Calculated properties

BH$_3$* → BH$_2$* + H* on Rh(111) precovered with 11.9 F/nm², 1.01 nm² surface supercell
functional: rev-vdW-DF2
remark: this method missed its lab check on clean surfaces' barriers; any barrier to entering the layer is left out
energy of the transition state relative to the gas-phase reactant: -0.75 eV

decomposition of Si$_3$H$_8$* into SiH$_3$SiHSiH$_3$* and H* over the Mo/Si-terminated (110) facet of MoSi$_2$ in its tetragonal phase
functional: optB88-vdW//rev-vdW-DF2
remark: the same calculation in rev-vdW-DF2 missed its lab check; it probably has a faster way to split
energy of the transition state relative to the gas-phase reactant: -2.57 eV